DFT results

When an O atom (bonded to 2 Ga and 1 Zn; 3.46 Å from the defect) at interstitial H (charge +1; as a hydroxyl; nearest metals Ga at 2.4 Å, In at 2.7 Å, Ga at 2.8 Å, Zn at 2.9 Å and Ga at 2.9 Å) in low-density amorphous InGaZnO4 (5.53 g/cm³) is calculated with LAK on r2SCAN geometries (remark: such values missed their lab check; a learned potential made the glass), the oxygen-17 quadrupolar coupling C_Q is 4.57 MHz.

We ran r2SCAN+rVV10//rev-vdW-DF2 on the sublimation Ga2(C2H6NO)2(Me)4(s) → Ga2(C2H6NO)2(Me)4(g) (C2H6NO has SMILES CN(C)[O-]) (molecular crystal, sp. gr. P21/c, Z(primitive) = 2) (remark: the same calculation in rev-vdW-DF2 missed its lab check on differences between like compounds) and found that its sublimation energy at 0 K without ZPE is 109.9 kJ/mol and its latent heat of sublimation at 298 K is 104.9 kJ/mol.

When interstitial H in amorphous In-Ga-Zn oxide (In:Ga:Zn = 5:1:6) (162-atom sample no. 5) is calculated with DFT-HSE06 (remark: a learned potential made the glass; the activation energy is too high, to judge by measurements), the long-range migration barrier from the lowest-energy site, charge state +1 is 1.08 eV.

When NH3 on unpassivated, bare Au(111) (not dissociated, surface concentration 0.86E14 cm-2) is calculated with r2SCAN+rVV10 (remark: this method missed its lab check; the real surface's reconstruction is left out), the adsorption energy (negative if bound) is -0.67 eV.

We ran optB88-vdW//rev-vdW-DF2 on CHNH2* dissociation to CNH2* + H* at the (10-11) surface of ruthenium (remark: not checked against measurements) and found that its reaction energy at infinite separation of the adsorbed species is -0.53 eV.

We ran ωB97M-V/SMD//B3LYP-D4 with 12 explicit outer waters on [Co(OH)3(H2O)2]- in aqueous media (trigonal bipyramidal, quartet) and found that its average total charge on the outer waters (IAO analysis) is -0.51 e.

We ran r2SCAN+rVV10 on the reaction C2H5* → H* + C2H4(g) (β-hydride elimination; the group's β H atom goes to a surface As atom that is bonded to its site) at two bonded surface atoms (Al-C2H5 and bare As) on otherwise uncovered (110) surface of AlAs (periodic surface cell, 1.36 nm²) and found that its Bader charge of the reacting As atom at the transition state is -1.44 e, its Bader charge of the reacting Al atom at the transition state is 2.15 e and its Bader charge of the reacting H atom at the transition state is -0.08 e.

When CH3 on Mo(110) (cell cross-section 1.12 nm^2) is calculated with rev-vdW-DF2 (remark: at best metastable in rev-vdW-DF2; a forced packing, past saturation), the average chemisorption or physisorption energy per adsorbate at 12.5 per nm², negative if bound is -1.58 eV.

When F_O in the Ru(0001)/a-SiO2/Ru(0001) stack with 1.1 excess O per nm² (2.4 Å from the terminating plane of the electrode at interface 1, local bonding 1 Ru + 1 Si, density per area 10.5×10¹³ cm⁻²) is calculated with DFT-r2SCAN (remark: one site in one model; not checked against measurements), the formation energy with EF at the electrode Fermi level, relative to F2 and O2 molecules is -0.74 eV.

We ran r2SCAN+rVV10 on one Co atom on free-standing graphene with a 555-777 divacancy (at its adsorption site) (remark: this method missed its lab check) and found that its perpendicular distance from the mid-plane of the sheet is 1.72 angstrom.

We ran B2GP-PLYP-D3(BJ)//ωB97X-D3(BJ) on gaseous [LiCl]2 (name: lithium chloride dimer) (remark: not checked against measurements; the ion is at best metastable) and found that its AEA with rearrangement upon electron attachment is 0.12 eV and its vertical detachment energy (VDE) of the structurally rearranged anion is 1.40 eV.

When the reaction CH3O* → CH3* + O* on Ir(111) is calculated with optB88-vdW//rev-vdW-DF2 (remark: the same calculation in rev-vdW-DF2 missed its lab check), the activation barrier relative to the adsorbed reactant is 1.37 eV.

We ran HSE06 on r2SCAN geometries on an In atom (bonded to 5 O; to 6 O without the defect; 2.22 Å from the defect) at an O vacancy (charge +2; the missing O was bonded to 4 In; nearest metals In at 2.1 Å, In at 2.2 Å, In at 2.4 Å, In at 2.8 Å and In at 3.6 Å) in a-In-Zn-O (cation ratio In:Zn = 5:1) (remark: such values missed their lab check, which had only other elements; a learned potential made the glass; the sign means little, as η is near 1) and found that its ¹¹⁵In nuclear quadrupole coupling constant (C_Q) is -258 MHz.

When C on O's site in monoclinic ZrO2 (P21/c) (on the 4e site with 3 Zr + 1 O neighbours at a mean 2.21 Å) is calculated with G₀W₀@r2SCAN + r2SCAN relaxation energies (remark: the host's gap may be too narrow; not converged with the cell's size; not checked against measurements), the charge-state transition level (−/2−) referenced to the VBM is 3.37 eV.

When the reaction Pt(CH3)(Cp)* → Pt(CH3)* + (Cp)* on Si-terminated PtSi(011) (axes b < a < c) is calculated with harmonic transition-state theory on optB88-vdW//rev-vdW-DF2 (remark: the same calculation in rev-vdW-DF2 missed its lab check on barriers; the surface itself rearranges), the decadic logarithm of the forward rate coefficient in s⁻¹ at 200 °C is 9.9, the decadic logarithm of the forward rate coefficient in s⁻¹ at 300 °C is 10.7 and the decadic logarithm of the forward rate coefficient in s⁻¹ at 400 °C is 11.2.

When the band of the O-H stretch of hydrogen-bonded OH bonded to two Hf (3 modes per cell) on hydroxylated m-HfO2(-111) with 2.3 terminal and 2.3 bridging OH groups per nm² (supercell cross-section 1.3 nm²) is calculated with DFT-PBEsol (remark: not checked against measurements), the out-of-plane IR intensity per cell is 140 km/mol.

We ran r2SCAN+rVV10 on In,Nb co-doped antipolar orthorhombic Pbca ZrO2 with 6.25% In and 6.25% Nb on the cation sites (fully relaxed, single Zr28In2Nb2O64 SQS) (remark: not checked against measurements) and found that its ΔE relative to the polar Pca2_1 phase is -11.4 meV per formula unit.

When a polycrystalline fcc Al interconnect with a 2 nm non-conducting liner (2:1 depth:width trench, 295 K, diffuse surface scattering, grain length = wire width) is calculated with r2SCAN + a Boltzmann-Landauer line model (remark: not checked against measurements; some of the line model's inputs missed their lab checks), the R/L at 10 nm trench width is 1320 Ω/μm, the R/L at 15 nm trench width is 290 Ω/μm, the R/L at 20 nm trench width is 113 Ω/μm and the R/L at 50 nm trench width is 8.37 Ω/μm.

When Si3H8* → SiH3SiH2SiH2* + H* on the Si-terminated C54-TiSi2(111) surface is calculated with optB88-vdW//rev-vdW-DF2 (remark: the same calculation in rev-vdW-DF2 missed its lab check; it probably has a faster way to split), the activation barrier relative to the adsorbed reactant is 0.28 eV and the energy of the activated complex relative to the reactant in the gas phase is -0.43 eV.

When the gas-phase reaction SiH3(NsBu2) + HF → SiH3F + HNsBu2 is calculated with CCSD(T)//PBE0-D3(BJ) (remark: not checked against measurements; the barrier from the reactants' complex may be much higher), the one-step barrier height in enthalpy at 298 K with respect to the free reactants is 12.4 kJ/mol.

We ran DFT-r2SCAN on a Ga atom (bonded to 4 O; 3.63 Å from the defect) at interstitial H (charge -1; as H on metal; nearest metals Ga at 1.6 Å, Zn at 1.7 Å, Ga at 2.5 Å, Ga at 3.0 Å and In at 3.0 Å) in a-InGaZnO (In:Ga:Zn = 2:3:1) (remark: not checked against measurements; a learned potential made the glass; usually not the lowest form at this charge; includes a lasting rearrangement of the glass; without the cell's charged background, about 0.2 eV higher per unit of positive charge; with the core hole its sign may differ) and found that its ΔEB(Ga 1s, initial state) with respect to the pristine-film Ga average is -0.35 eV and its initial-state gallium 1s core-electron binding energy minus that of the same atom without the defect is -0.11 eV.

When the reaction Mo(cht)(CO)3 → Mo(cht)(CO)2* + CO* (Mo(cht)(CO)3 = tricarbonyl(cycloheptatriene)molybdenum) at a full inhibitor layer of bis(dimethylamino)dimethylsilane (bound by SiMe2(NMe2)2 → SiC4H12N* + C2H6N*; 1.3 per nm²) on clean (110) facet of W (simulation cell cross-section 1.48 nm²) is calculated with rev-vdW-DF2//r2SCAN+rVV10 (remark: not checked against measurements; from a constrained structure, not a true saddle; the inhibitors move aside, over an unknown barrier; the top may be a constrained point on the way into the layer), the ΔE‡ relative to the separated reactants is 1.42 eV and the change in transition-state energy on inhibition, inhibited minus uninhibited, most favourable site on each surface is 6.64 eV.

We ran HSE06 + Boltzmann transport with a constant mean free path on Heusler ScCu2In (Fm-3m) (r2SCAN structure) (remark: the same calculation in r2SCAN missed its lab check; the mean Hall coefficient's sign depends on the scattering that is assumed) and found that its weak-field ordinary Hall coefficient at 295 K is 0.519 ×10⁻¹⁰ m³/C.

We ran ωB97M-V/SMD//B3LYP-D4 with no outer waters on [Ni(C6H4NO2)(H2O)4]⁺ dissolved in water (octahedral, triplet, ligand bound by 1 carboxyl O and 1 ring N; ligand, in any protonation state: picolinate) and found that its Wiberg bond index (WBI) for Ni–O(carboxyl) is 0.20, its Wiberg bond index (WBI) for Ni–N(ligand ring) is 0.22 and its Wiberg bond index (WBI) of the Ni–water bond is 0.15.

We ran DFT-r2SCAN on an O vacancy with added NH near the interface of amorphous HfO2 on amorphous In2O3 (in the amorphous HfO2, 1.0 Å away from interface 1) (remark: one site in one model; a lower structure may be missing; the passivant doesn't stay bonded at the defect; not checked against measurements) and found that its dissociation energy into the defect plus a free NH radical (positive if bound), charge +2 conserved is 2.42 eV.

When bulk InP (F-43m) in which Mg substitutes for 6.25% of the In (N_Mg = 1.2×10²¹ cm⁻³) (ordered doping with neutral centers, lattice parameters constrained to undoped r2SCAN+rVV10 values, excluding spin-orbit coupling) is calculated with TASK on r2SCAN geometries (remark: the same calculation in HSE06 missed its lab check), the optical band gap widening is 0.603 eV, the hole optical effective mass is 0.558 m_e and the unscreened plasma frequency is 1.74 eV.

We ran PBEsol on HSE06 geometries on Si on C's site (charge +1; spin moment 1 μB; 1.2 Å into the 4H-SiC from the interface at the Si face (0001) of 4H-SiC; nearest its centre are Si at 0.0 Å, Si at 2.2 Å and Si at 2.2 Å) in a stack of SiO2/4H-SiC stack with (0001) and (000-1) interfaces (remark: atoms' shifts narrowly missed their lab check; one small model of the interface) and found that its defect-induced initial-state O 1s CLS of a single atom at 3.3 Å from the centre of the defect is 0.35 eV.

When a parallel bilayer of WS2 on MoS2 midway between AbA BcB and AbA CaC stacking (sites lettered from the bottom, anions in capitals, strained to a common lattice, in an applied vertical field D/ε0, positive upward, atoms held fixed) is calculated with DFT (LDA) (remark: not checked against measurements), the energy relative to AbA BcB stacking at 2 V/nm is 17.02 meV per unit cell.

When a neutral B atom interacting with a neutral Rh atom in vacuum (different orbitals for different spins, lowest state found) is calculated with scalar-relativistic ωB97M-V (remark: unlike r2SCAN's), the Nα − Nβ at R = 0.2 Å is 0.00.

We ran r2SCAN+rVV10 on a single Au adatom on suspended graphene with one C vacancy, biaxially stretched by 6% (adsorption minimum, periodically repeated 71-atom sheet) and found that its work function of the atom-bearing side is 4.51 eV.

When the gas-phase reaction MoCl(NH2)4 → MoCl(NH2)3 + NH2 is calculated with ωB97M-V//PBE0-D3(BJ) (remark: not checked against measurements; a ground state's spin is unsure), the bond dissociation enthalpy at 298 K is 254.1 kJ/mol, the free energy change ΔG for the reaction at 298 K, 1 bar is 203 kJ/mol, the free energy change ΔG for the reaction at 500 K, 1 bar is 168 kJ/mol and the free energy change ΔG for the reaction at 700 K, 1 bar is 133 kJ/mol.

When the reaction MoBr(CO)(g) + e⁻ → Mo(CO)⁺(g) + Br(g) + 2e⁻ is calculated with r2SCAN-D4//ωB97X-D3(BJ) (remark: not checked against measurements), the 0 K thermochemical limit for the reaction is 10.86 eV.